Simulation summary

optB86b-vdW gives orthorhombic Co2CuAg in Pmm2 (remark: doubtful: it includes the strain energy of another functional's geometry) an energy of mixing from CoAg and CoCu in the P-6m2 structure of 29.45 meV/atom.